First-principles data

Formula, System, Theory, Remark, Result
WF6 adsorbate on the clean (110) face of rutile-structured GeO2, associative (non-dissociative) adsorption at 0.93 nm⁻², r2SCAN+rVV10, "not checked against measurements; partly dissociated, with a bond stretched by over 18%; depends on the slab's thickness", "adsorption energy, negative when adsorption is favourable -1.01 eV"
H2 adsorbate on the IrAl(110) slab with mixed Al–Ir termination and a pre-existing adlayer of 8.8 CH3 units per nm², slab area 1.02 × 10⁻¹⁴ cm² per cell, optB88-vdW//rev-vdW-DF2, the same calculation in rev-vdW-DF2 missed its lab check on clean surfaces, "surface binding energy of the adsorbate, Eb (negative if bound) -0.08 eV"
CH3NC(CH3)NCH2 on B-precovered Ru(10-15) (23.6 B/nm²), slab area 1.35 × 10⁻¹⁴ cm² per cell, rev-vdW-DF2, this method missed its lab check on clean surfaces; the surface itself rearranges; the search may have missed a lower arrangement of the layer, "surface binding energy of the adsorbate, Eb (negative if bound) -5.23 eV; change in adsorption energy relative to the clean surface (positive = weaker binding) -1.49 eV"
H2(ads) on PF3-precovered Mo(110) with a PF3 areal density of 3.6 × 10^14 cm⁻², slab area 1.12 × 10⁻¹⁴ cm² per cell, RPBE//rev-vdW-DF2, the same calculation in rev-vdW-DF2 missed its lab check on clean surfaces; it may split as it lands, "surface binding energy of the adsorbate, Eb (negative if bound) -0.53 eV"
"SiH(NMe2)3 adsorbed on hydroxylated bixbyite In2O3(111), with 3.4 bridging OH per nm²", "coverage 0.56 per nm², intact", RPBE-D3//r2SCAN+rVV10, "not checked against measurements; at best metastable, as a reacted form is lower in r2SCAN+rVV10", "adsorption energy, negative when adsorption is favourable -1.20 eV"
Co(iPr-amd)2 adsorbed on Co/Si-terminated CoSi(100) precovered with 0.6 iPr-amd per nm², "1.56 nm² cell, iPr-amd: N,N'-diisopropylacetamidinate", optB88-vdW//rev-vdW-DF2, the same calculation in rev-vdW-DF2 missed its lab check on clean surfaces; an adsorbed state may be short-lived, "surface binding energy of the adsorbate, Eb (negative if bound) -3.22 eV"
RhCl(CO)2 on Zn-precovered Rh(111) (15.9 Zn/nm²), slab area 1.01 × 10⁻¹⁴ cm² per cell, RPBE//rev-vdW-DF2, the same calculation in rev-vdW-DF2 missed its lab check on clean surfaces; it may split as it lands, "surface binding energy of the adsorbate, Eb (negative if bound) -0.96 eV; change in adsorption energy relative to the clean surface (positive = weaker binding) 0.96 eV"
AlHI2 on η2-CuAl(001) with mixed Al/Cu termination (cell axes ordered b < c < a), -, rev-vdW-DF2, this method missed its lab check, "surface binding energy of the adsorbate, Eb (negative if bound) -2.30 eV; E_f [reference phases: Al(s), HI(g), H2(g)] -3.72 eV"
H2 adsorbed on Al/Cu-terminated θ-CuAl2(101), -, RPBE//rev-vdW-DF2, the same calculation in rev-vdW-DF2 missed its lab check, "surface binding energy of the adsorbate, Eb (negative if bound) 0.01 eV"
MoO2Cl2(ads) on Mo3Si(110) with Si termination and a precoverage of 17.7 Si/nm², slab area 1.35 × 10⁻¹⁴ cm² per cell, rev-vdW-DF2, "this method missed its lab check on clean surfaces; the surface itself rearranges; the layer rearranges into a higher form than its reference, and a lower one may exist; an adsorbed state may be short-lived; the search may have missed a lower arrangement of the layer", "surface binding energy of the adsorbate, Eb (negative if bound) -2.45 eV"
SiH3CH3 adsorbed on Si-terminated NbSi2(10-12) precovered with 6.5 Br per nm², 1.53 nm² cell, r2SCAN+rVV10//rev-vdW-DF2, the same calculation in rev-vdW-DF2 missed its lab check on clean surfaces; the surface itself rearranges; an adsorbed state may be short-lived, "surface binding energy of the adsorbate, Eb (negative if bound) -0.29 eV"
AlH3(N(CH3)3) adsorbed on Al-terminated Al3Ti(110) precovered with 6.4 I per nm², slab area 1.4 × 10⁻¹⁴ cm² per cell, rev-vdW-DF2, this method missed its lab check on clean surfaces; an adsorbed state may be short-lived; the layer has a lower arrangement that the search missed, "surface binding energy of the adsorbate, Eb (negative if bound) -1.25 eV"
"SiH2(NHtBu)2 adsorbed on a free monolayer of MoS2, with one top S in 16 missing", associative (non-dissociative) adsorption at 0.72 nm⁻², r2SCAN+rVV10, not checked against measurements, "adsorption energy, negative when adsorption is favourable -0.69 eV"
α-cristobalite SiO2(101) with 4.9 F per nm² and adsorbed C2H4, associative (non-dissociative) adsorption at 0.61 nm⁻², rev-vdW-DF2//r2SCAN+rVV10, not checked against measurements, "adsorption energy, negative when adsorption is favourable -0.21 eV"
"dicobalt hexacarbonyl tert-butylacetylene adsorbed on bare Si0.5Ge0.5(100), with buckled dimers (p(2×2))", "coverage 0.41 per nm², intact", HSE06-D3//r2SCAN+rVV10, "the same calculation in r2SCAN+rVV10 missed its lab check; partly dissociated, with a bond stretched by over 18%; one random arrangement of the alloy", "adsorption energy, negative when adsorption is favourable -3.05 eV"
Al(C2H5)3 adsorbate on the CoAl(110) slab with mixed Al–Co termination and a pre-existing adlayer of 2.2 CH2CHCH2 units per nm², slab area 0.91 × 10⁻¹⁴ cm² per cell, r2SCAN+rVV10//rev-vdW-DF2, the same calculation in rev-vdW-DF2 missed its lab check on clean surfaces; an adsorbed state may be short-lived; the slab's lower magnetic state isn't used, "surface binding energy of the adsorbate, Eb (negative if bound) -1.26 eV; change in adsorption energy relative to the clean surface (positive = weaker binding) 0.63 eV"
AlH(CH3)2 adsorbed on Al-terminated γ-TiAl(110) precovered with 3.7 CH3CH(CH3)O per nm², 1.37 nm² cell, rev-vdW-DF2, this method missed its lab check on clean surfaces; an adsorbed state may be short-lived; the search may have missed a lower arrangement of the layer, "surface binding energy of the adsorbate, Eb (negative if bound) -1.40 eV"
W(CO)6 adsorbed on a bare AlN(10-10) slab, associative (non-dissociative) adsorption at 1.08 nm⁻², rev-vdW-DF2//r2SCAN+rVV10, "not checked against measurements; at best metastable, as a reacted form is lower in r2SCAN+rVV10; a bond of the surface opens", "adsorption energy, negative when adsorption is favourable -3.51 eV"
atomic I adsorbed on Al/Rh-terminated RhAl(110) precovered with 8.9 O per nm², 1.01 nm² cell, rev-vdW-DF2, this method missed its lab check on clean surfaces; the surface itself rearranges; may include a further rebuilding of the surface, "surface binding energy of the adsorbate, Eb (negative if bound) -2.43 eV; change in adsorption energy relative to the clean surface (positive = weaker binding) 0.70 eV"
Al(CH3CH(CH2)CH3)2I* on D0₂₃-ZrAl3(110) (Al-terminated), -, rev-vdW-DF2, "this method missed its lab check; some starts fell apart, so it may be short-lived", "surface binding energy of the adsorbate, Eb (negative if bound) -1.64 eV; reaction energy to form it from solid aluminum and gaseous CH4, HI and H2 2.46 eV"
O2(ads) on CO-precovered Ir(111) with a CO areal density of 7.8 × 10^14 cm⁻², slab area 1.03 × 10⁻¹⁴ cm² per cell, RPBE//rev-vdW-DF2, the same calculation in rev-vdW-DF2 missed its lab check on clean surfaces, "surface binding energy of the adsorbate, Eb (negative if bound) -0.27 eV; change in adsorption energy relative to the clean surface (positive = weaker binding) 0.60 eV"
CoCp(CO)2 adsorbed on Si-terminated CoSi2(111) precovered with 2.7 N(CH3)2 per nm², 1.49 nm² cell, RPBE//rev-vdW-DF2, the same calculation in rev-vdW-DF2 missed its lab check on clean surfaces, "surface binding energy of the adsorbate, Eb (negative if bound) 0.66 eV; change in adsorption energy relative to the clean surface (positive = weaker binding) 0.61 eV"
"SiH3OCH3/ZrSi2(021) (c < a < b setting, Si-terminated)", -, rev-vdW-DF2, this method missed its lab check, "surface binding energy of the adsorbate, Eb (negative if bound) -0.90 eV; formation energy ΔEf with respect to gaseous CH4, H2O, SiH4 and H2 -0.42 eV"
C2H6 adsorbed on bare In0.5Ga0.5As(110), "coverage 0.69 per nm², intact", rev-vdW-DF2//r2SCAN+rVV10, the same calculation in r2SCAN+rVV10 missed its lab check; the alloy is an ordered stand-in, "adsorption energy, negative when adsorption is favourable -0.23 eV"